formula & symmetry & method & remark & ΔE$_{mix}$ vs. Cm KAgZn$_3$O$_4$ and Cm KAgZn$_3$S$_4$ [meV/atom] \\
\hline
KAgZn3S2O2 & Cm & DFT-LDA & doubtful: the cell and its end members may not have kept one structure & 58.52 \\